Calculated properties

Compound  Symmetry  Case  Method  Remark  Result
Ag4Sn3Se8  R-3m  -  BEEF-vdW  -  average DOS within approximately ±0.4 eV of the Fermi level 0.288 states/eV per atom
tetragonal Ba₂MgAg₃Sn₄  P4̄m2  neutral Mg_{Ag} (5-fold site), 30-atom host supercell  SG4  -  average DOS within approximately ±0.4 eV of the Fermi level 0.426 states/eV per atom
hexagonal VPd₃  P6₃/mmc  In_{Pd}, 1 of 18 replaced  r2SCAN+D3(BJ)-ATM  -  average DOS within approximately ±0.4 eV of the Fermi level 0.768 states/eV per atom; spin polarisation in the vicinity of the Fermi level 56.89 %; cell spin magnetic moment 10.41 μB; maximum atom-resolved spin moment 1.815 μB
tetragonal Ca₂Pd₃Al₄Ge  P4̄m2  -  DFT-PBEsol  -  average DOS within approximately ±0.4 eV of the Fermi level 0.445 states/eV per atom
tetragonal CrTi₂ZrN₄  P4/mmm  neutral Ti_{Zr}, 32-atom host supercell  DFT (r2SCAN)  -  average DOS within approximately ±0.4 eV of the Fermi level 0.406 states/eV per atom; spin polarisation in the vicinity of the Fermi level 3.15 %; maximum atom-resolved spin moment 2.697 μB
tetragonal V₃Pd₂  I4/mmm  Ti_{V} (13-fold site), 1 of 15 replaced  hybrid DFT (HSE06)  -  average DOS within approximately ±0.4 eV of the Fermi level 0.599 states/eV per atom
tetragonal Ti₃Mo₂Al  P4/mmm  neutral Nᵢ, 24-atom host supercell  DFT-PBEsol  -  average DOS within approximately ±0.4 eV of the Fermi level 0.910 states/eV per atom
rhombohedral Sc₄RhPt₂Pd  R3̄m  Ni_{Pt}, 1 of 8 replaced  DFT (r2SCAN)  -  average DOS within approximately ±0.4 eV of the Fermi level 0.566 states/eV per atom
LaRhAgGa2  Cmme  Cu substituting for Ag, 1 in 6  r2SCAN+SOC  -  average DOS within approximately ±0.4 eV of the Fermi level 0.493 states/eV per atom
monoclinic PdF₅  C2/c  neutral v_{Pd}, 36-atom host supercell  HSE06+D3(BJ)  -  average DOS within approximately ±0.4 eV of the Fermi level 0.355 states/eV per atom
monoclinic Ni₃Ag₇Cu₂Sn₄  Pm  Co_{Cu} (next to 4 Ag, 4 Ni and 4 Sn), 1 of 4 replaced  DFT (r2SCAN)  -  average DOS within approximately ±0.4 eV of the Fermi level 0.397 states/eV per atom; spin polarisation in the vicinity of the Fermi level -5.21 %; cell spin magnetic moment 2.132 μB; maximum atom-resolved spin moment 1.870 μB
tetragonal BaTiPt  P4/nmm  Au_{Pt}, 1 of 8 replaced  MS0  -  average DOS within approximately ±0.4 eV of the Fermi level 1.092 states/eV per atom
monoclinic Ge₄Si₉C  Cm  neutral v_{Si} (site 9 of 9), 28-atom host supercell  DFT-PBEsol  -  average DOS within approximately ±0.4 eV of the Fermi level 0.188 states/eV per atom
trigonal La₃RhPt₂In₃  P31m  neutral Inᵢ, 27-atom host supercell  SOGGA  doubtful: a label or description may not fit the structure that was computed  average DOS within approximately ±0.4 eV of the Fermi level 0.622 states/eV per atom
cubic TiCo  Pm3̄m  Ir_{Co}, 1 of 16 replaced  DFT-PBEsol  -  average DOS within approximately ±0.4 eV of the Fermi level 1.112 states/eV per atom; spin polarisation in the vicinity of the Fermi level 12.78 %; cell spin magnetic moment 11.67 μB; maximum atom-resolved spin moment 0.937 μB
tetragonal La₂AgCu₃As₄  P4̄m2  neutral v_{As} (site 1 of 3), 30-atom host supercell  hybrid DFT (HSE06)  -  average DOS within approximately ±0.4 eV of the Fermi level 0.158 states/eV per atom
monoclinic Cu₂Ag₄Au₂Al  Cm  -  hybrid DFT (HSE06)  -  average DOS within approximately ±0.4 eV of the Fermi level 0.243 states/eV per atom; ΔH_mix relative to Ag₄Au₄Al (Cm) and Cu₄Ag₄Al (Cm) -15.31 meV per atom
trigonal HfPd₃Al₂  P3̄m1  In_{Pd} (next to 7 Al, 1 Hf and 6 Pd), 1 of 18 replaced  DFT-PBEsol  -  average DOS within approximately ±0.4 eV of the Fermi level 0.466 states/eV per atom
NbVGe2Sb2  P4mm  Ti substituting for Nb, 1 in 4  MS-PBEl  -  average DOS within approximately ±0.4 eV of the Fermi level 0.317 states/eV per atom
monoclinic RuRh₄  C2/m  neutral Ru_{Rh}, 30-atom host supercell  r2SCAN+rVV10  -  average DOS within approximately ±0.4 eV of the Fermi level 1.140 states/eV per atom
tetragonal HfZrCN  P4mm  neutral v_{C} (next to 5 Hf and 1 Zr), 48-atom host supercell  DFT (r2SCAN)  -  average DOS within approximately ±0.4 eV of the Fermi level 0.243 states/eV per atom
monoclinic CrRh₅  Cm  -  MS-PBEl  -  average DOS within approximately ±0.4 eV of the Fermi level 1.159 states/eV per atom
tetragonal Zr₂MnIr₂NiAl₂  P4̄m2  neutral v_{Ir} (site 2 of 2), 32-atom host supercell  DFT (r2SCAN)  doubtful: the cells may be in different spin or electronic states, so their differences needn't come from the stated change  average DOS within approximately ±0.4 eV of the Fermi level 0.598 states/eV per atom; cell spin magnetic moment 10.87 μB
tetragonal YHfGe  P4/nmm  Ti_{Hf}, 1 of 8 replaced  mBEEF  -  average DOS within approximately ±0.4 eV of the Fermi level 0.740 states/eV per atom